Formula, Space group, Theory, Elastic stiffness coefficient c44 [GPa], ν_VRH, Polycrystalline longitudinal elastic wave velocity vl [km/s], Shear sound speed (polycrystalline) [km/s], Debye temperature from elastic constants [K]
V4C3O, "R-3m, No. 166", MACE-MPA-0 (machine-learned potential), 112.4, 0.289, 8.883, 4.837, 747.4
FeTaSb, "P6_3mc, No. 186", SevenNet-0 (machine-learned potential), 34.43, 0.391, 4.137, 1.752, 228.8
UCu2Ge2, P4/nmm, PET-OMat-S (machine-learned potential), 49.17, 0.326, 4.003, 2.032, 263.7
HfRh4Ag2Si, P4/mmm, HSE, 57.15, 0.386, 4.832, 2.083, 284.8